Formula; Space group; System; Method; Remark; Result
Mg2Zn3Al; R-3m; biaxially strained by +0.8% in the (0001) plane; r2SCAN; -; lowest optical phonon at the zone centre (negative if imaginary) 74.16 cm⁻¹
CaLa2TiO6; C2/m; -; PBEsol; -; "lowest optical phonon at the zone centre (negative if imaginary) 37.00 cm⁻¹; mean electronic relative permittivity 5.225; long-wavelength refractive index (mean over directions) 2.286"
TbRu2B2; I4/mmm; ε_[110] = -0.5%, uniaxial; PET-OMat-S (machine-learned potential); -; lowest optical phonon at the zone centre (negative if imaginary) 94.69 cm⁻¹
LaAuAs; P6_3/mmc; using the LaPdAs cell parameters; r2SCAN; doubtful; lowest optical phonon at the zone centre (negative if imaginary) 28.80 cm⁻¹
Zr3NiAuCuAl3; P-6; -; EAM (force field); -; lowest optical phonon at the zone centre (negative if imaginary) 69.63 cm⁻¹
Na3PS4; Pmn2_1; -; HSE06; -; lowest optical phonon at the zone centre (negative if imaginary) 39.93 cm⁻¹
CoCu5; P4/mmm; -; r2SCAN; -; lowest optical phonon at the zone centre (negative if imaginary) 90.38 cm⁻¹
Sc2SnSe; R-3m; -; MACE-MPA-0 (machine-learned potential); -; lowest optical phonon at the zone centre (negative if imaginary) 109.7 cm⁻¹
Ta2WIr; Fm-3m; -; PBEsol; -; lowest optical phonon at the zone centre (negative if imaginary) 138.3 cm⁻¹
Pd3NaAg2O6; P2/m; -; SevenNet-0 (machine-learned potential); -; lowest optical phonon at the zone centre (negative if imaginary) 65.70 cm⁻¹
AuCd-type NbPt; -; shear strain of +5.4% between the [010] and [001] directions; r2SCAN; -; lowest optical phonon at the zone centre (negative if imaginary) 81.26 cm⁻¹
ordered Mg0.5Cd0.25Zn0.25O; Cm; biaxially strained by +0.5% in the (001) plane; PBEsol; -; "lowest optical phonon at the zone centre (negative if imaginary) 73.46 cm⁻¹; mean electronic relative permittivity 4.158; long-wavelength refractive index (mean over directions) 2.039"